Within r2SCAN+rVV10, a full inhibitor layer of butylphosphonic acid (bound by BuPO3H2 → BuPO3H2*) on O-covered TiN(111) (1 ML O in the sites the next N layer would occupy), 1/3 of the O carrying H (1.62 nm² supercell, coverage of 4.9 molecules/nm²) (remark: some protons have moved) is found to have a mean Q_Bader of a molecule's largest adsorbed fragment of 0.18 e and a change in the cell's dipole moment from the uninhibited surface (positive if its positive end points outward) of 0.34 e Å. A full inhibitor layer of 1,3-diisopropylimidazol-2-ylidene (bound by IiPr + H* → C9H17N2*) on amorphous SiO2 surface with an OH density of 4.1 nm⁻² (1.45 nm² supercell, coverage of 0.7 molecules/nm²) was studied in r2SCAN+rVV10 (remark: one more molecule would fit; one patch of a glass that a learned potential made; the slab has a lower form), where its mean Q_Bader of a molecule's largest adsorbed fragment equals 0.94 e and its change in the cell's dipole moment from the uninhibited surface (positive if its positive end points outward) equals 0.65 e Å.